Calculated properties

| Formula | Symmetry | System | Functional | Remark | Result |
|---|---|---|---|---|---|
| Ge on Ru's site in amorphous Ru37Ta37N26 | - | mean over sites | r2SCAN meta-GGA | a learned potential made the glass | net Bader charge of Ge -0.34 e; volume of the Bader basin of Ge 15.7 Å3; magnetic moment of Ge 0 Bohr magnetons; shortest interatomic distance from Ge 2.50 Å |
| Ge(100)-p(2×2) (clean, buckled dimers) | - | surface Ge atom (bonded to 3 Ge, and to Cl of the adsorbate; 0.5 Å below the adsorbate-free surface's top heavy atom) beside reacted PCl3 (split into Cl2P (on Ge) and Cl (on Ge)), surface coverage 0.78 nm⁻² | r2SCAN on r2SCAN+rVV10 geometries | other products may be lower | Bader atomic charge q(Ge) in the electronic ground state 0.43 e; Bader charge on Ge in the core-hole state, including the charge of the hole 0.18 e |
| cubic zirconium nitride ZrN | Fm-3m | Ge(i) migration | r2SCAN meta-GGA | - | Q_B(Ge, TS) from Bader charge analysis -0.24 e; local magnetic moment on Ge in the transition state 0 Bohr magnetons; relaxation volume at the saddle point 27.5 Å3; minimum Ge-N distance at the transition state 1.86 Å; minimum Ge-Zr distance at the transition state 2.31 Å |
| an extra Ge atom in amorphous SiOCN with 11% H | - | charge 0, mean over cells | r2SCAN meta-GGA | the glass is a bond-switching model | q_Bader(Ge) at the starting point of migration 0.86 e; total spin moment at the initial state (IS) of the hop 0.0 Bohr magnetons; Ge nearest-neighbor distance before migration 1.72 Å; elastic strain energy of the glass network at the start of migration 4.27 eV |